Calculations on the band of the wag of SiH2 bonded to C and Ge (mixed with the rock of CH3 bonded to Si; one mode per cell) at the reacting site after the step SiH3CH3(g) → SiH2CH3* + H* (at neighbouring atoms of two dimers in one row (bare Ge and bare Ge)) on clean 2×1-reconstructed Si(001) surface (2.4 nm² per periodic cell) with rev-vdW-DF2 (remark: not checked against measurements; the product may have lower forms) yield an infrared intensity I_⊥ (per cell, field perpendicular to the surface plane) of 6.0 km/mol. Calculations on the band of the O-H stretch of hydrogen-bonded OH bonded to Si (one mode per cell) at the reacting site after the step Hf-O-H* + HfCl4 → Hf-O-HfCl3* + HCl (earlier: HfCl4 binds at O-H and loses Cl as HCl, then H2O replaces the grafted group's Cl with OH, releasing HCl (three times)) on α-cristobalite SiO2(101) with 4.9 single silanols per nm² (1.6 nm² cell) with rev-vdW-DF2 (remark: not checked against measurements; the product may have lower forms) yield an infrared intensity I_⊥ (per cell, field perpendicular to the surface plane) of 140 km/mol.